Simulation summary

| Formula | Space group | Case | Functional | Result |
|---|---|---|---|---|
| barium copper manganese selenide BaCuMnSe$_{3}$ | Cmcm, orthorhombic | - | PBEsol | average DOS within approximately ±0.4 eV of the Fermi level 0.388 states/eV per atom; spin polarisation in the vicinity of the Fermi level 75.85 %; Voigt–Reuss–Hill shear modulus 21.00 GPa; polycrystalline Young's modulus (Hill) 55.99 GPa; maximum local spin moment 3.840 Bohr magnetons; ν (Hill average) 0.333 |
| Mo$_{3}$VS$_{6}$Se$_{2}$ | Cm, monoclinic | neutral Se vacancy defect (site 2 of 2), 24 atoms per supercell | r²SCAN | average DOS within approximately ±0.4 eV of the Fermi level 0.333 states/eV per atom |
| BaIrAlO6 | P312 | (11-20) surface, 10.1 Å film | TM | conduction band minimum below the vacuum level 5.47 eV |
| zinc peroxide | Pa$\bar{3}$, cubic | (0 0 1) surface, 7.3 Å thick | HSE12 | conduction band minimum below the vacuum level 2.02 eV |